DFT results

GGA-PBEsol gives the Mg-La-Hg compound MgLa2Hg3 (space group P4/mmm) a formation energy of -0.49 eV/atom.